{"formula": "CsSrBr3 (cesium strontium bromide)", "sg": "R-3", "case": "(11-20) surface, 8.1 Å thick layer", "xc": "BLYP", "ionization potential [eV]": 6.07}
{"formula": "Cd2HgTe3(110) slab", "sg": "Cmc21", "case": "13.8 Å thick layer", "xc": "HSE12s", "ionization potential [eV]": 5.75}
{"formula": "Rb2CrCl4 (dirubidium chromium tetrachloride)", "sg": "I4/mmm", "case": "(100) surface, 7.4 Å thick layer", "xc": "DFT (r2SCAN)", "ionization potential [eV]": 3.72}
{"formula": "PbCdSn2S4", "sg": "Pm", "case": "freestanding sheet, 1-layer-thick film", "xc": "HISS", "remark": "doubtful", "ionization potential [eV]": 3.66}
{"formula": "Mg2NF(001) slab", "sg": "I41/amd", "case": "10.0 Å thick layer", "xc": "hybrid DFT (HSE06)", "ionization potential [eV]": 4.71}
{"formula": "Ta2VO6(010) slab", "sg": "C2/m", "case": "3.7 Å thick layer", "xc": "r2SCAN+rVV10", "ionization potential [eV]": 3.75}
{"formula": "RaSr2F6", "sg": "I4/mmm", "case": "(100) surface, 6.3 Å film", "xc": "r2SCAN+rVV10", "ionization potential [eV]": 6.48}
{"formula": "Zn2VO4", "sg": "C2/m", "case": "(100) surface, 10.2 Å film", "xc": "hybrid DFT (HSE06)", "ionization potential [eV]": 6.62}